Calculated properties

## free-standing (001) slab of monoclinic (P21/c) ZrO₂ with 6 cation layers, 2×1 cell, bare, doped with 1 Zn for Zr and 1 O vacancy per 54 Å² cell, dopants in the second cation layer
LDA on r²SCAN+rVV10 geometries results
remark: the same calculation in r2SCAN+rVV10 missed its lab check; the doped film is only metastable with the dopants in the middle
segregation energy from the film's middle (negative if favorable): -0.548 eV per Zn

## the reaction Mo(CH2CHCH2)Cp(CO)2* + H* → Mo(CH2CHCH2)(CO)2* + CpH* on Mo(321) precovered with 10.8 H per nm², 1.67 nm² cell
harmonic transition-state theory on rev-vdW-DF2 results
remark: this method missed its lab check on clean surfaces' barriers; an adsorbate's ring lies on the surface, and has nearly left its metal; the barrier may be too high, as the path starts above the reactants' lowest state; a lower path, on which other bonds change too, may exist; the barrier may be too low, as DFT didn't follow the whole path; DFT didn't follow the whole path; may be too fast, as any rise to the separated fragments isn't counted
log10 of the forward rate constant in s⁻¹ (200 °C, per site at unit coverages): -6.8
log10 of the forward rate constant in s⁻¹ (300 °C, per site at unit coverages): -3.1
log10 of the forward rate constant in s⁻¹ (400 °C, per site at unit coverages): -0.5